According to r2SCAN+rVV10, a rhombohedral-stacked MoS2 bilayer in the AbA BcB configuration (under -4% biaxial strain, stacking listed bottom to top, anions in uppercase) (remark: not checked against measurements) has an interlayer electron transfer (bottom to top) of 1.24 ×10¹² cm⁻².